Sc3HfZr2Ru3Ir3 [Imm2] by DFT-r2SCAN => E_f -0.96 eV per atom
Sc2Pd4ZnIn [R-3m, #166] by GAM (remark: doubtful: it includes the strain energy of another functional's geometry) => E_f -0.70 eV per atom
SrCa5V4O14 [Amm2, #38] by DFT-HSE06 (remark: doubtful: it includes the strain energy of another functional's geometry) => E_f -2.78 eV per atom
NbTi2Mo2S10 [Cm, #8], isolated sheet, layer number N = 1 by rVV10 => E_f -1.00 eV per atom
NbRhCoGa [I-4m2, #119] by MS-PBEl (remark: doubtful: it includes the strain energy of another functional's geometry) => E_f -0.49 eV per atom
MoWCo3Pt4 [Cm, #8] by DFT (LDA) (remark: doubtful: it includes the strain energy of another functional's geometry) => E_f -0.21 eV per atom
ZnCd4SeS4 [P1, #1] by DFT-HSE06 => E_f -0.78 eV per atom
Nb2V3Fe [P6_3/mmc, #194] by PET-OMat-S (machine-learned potential) => E_f -0.14 eV per atom
La5PAs4 [Immm] by DFT-PBEsol => E_f -1.54 eV per atom
Ba3ZrRu2O9 [P63/mmc] by DFT-HSE06 => E_f -2.33 eV per atom
Ca2Pd2Sn3Ge [Cm, #8] by SOGGA (remark: doubtful: it includes the strain energy of another functional's geometry) => E_f -0.71 eV per atom
TaW3N4 [C2, #5] by MACE-MPA-0 (machine-learned potential) => E_f -0.37 eV per atom